r2SCAN+U run on Sr15CaCu8Ir8O48 in I-4 finished: volume = 12 Å³ per atom
DFT-r2SCAN run on ZrTa2C2 in P-3m1 finished: volume = 14 Å³ per atom